DFT results

DFT-PBE run on tetragonal perovskite TiBaO3, -1.2% (001) biaxial strain finished: strain normal to the (001) plane = 2.568 %
GFN1-xTB (tight binding) run on CSi3 (P-4m2) finished: lowest optical phonon at the zone centre (negative if imaginary) = 180.8 cm⁻¹
DFT-PBEsol run on TaLaO4 (P4/mmm), cell parameters taken from LuTaO4 finished: theoretical smallest direct gap = 1.454 eV
rev-vdW-DF2 run on Cd3Sn5O8 (P4mm) finished: theoretical band gap = 0.00 eV
PBE+D3(BJ) run on Mo3TaSe8 (P-6m2) finished: volume = 20.1 Å³ per atom
DFT-PBEsol run on AlInCu2O4 (P-3m1), cell parameters taken from Cu2GaAlO4 finished: mean distance to the nearest neighbour = 1.835 Å, mean distance from the In site to its 6 nearest neighbours = 2.074 Å
DFT-PBEsol run on InGa5N6 (Cm), -1% biaxial strain in the (001) plane finished: lattice constant a = 11.86 Å, lattice constant b = 3.201 Å, lattice constant c = 7.764 Å, density = 6.388 g/cm³, mean distance to the nearest neighbour = 1.949 Å, shortest distance from N to its first shell of neighbours = 1.911 Å
DFT-PBEsol run on AlRuLa2O6 (P4/mmm), pressure: 3 GPa finished: lattice constant a = 3.835 Å, lattice constant c = 7.657 Å, density = 7.399 g/cm³, mean distance to the nearest neighbour = 2.047 Å